hexagonal Co-Cu compound CoCu(11-20) surface (No. 187), film thickness 7.5 Å by vdW-DF-cx => DOS within ~0.2 eV of EF 1.202 states/eV per atom, DOS spin polarization near EF -69.72 %, maximum local spin moment 1.864 Bohr magnetons
tetragonal rutile VO2(100) surface, film thickness 9.1 Å by DFT-PBEsol => DOS within ~0.2 eV of EF 0.418 states/eV per atom, DOS spin polarization near EF 86.88 %, maximum local spin moment 1.036 Bohr magnetons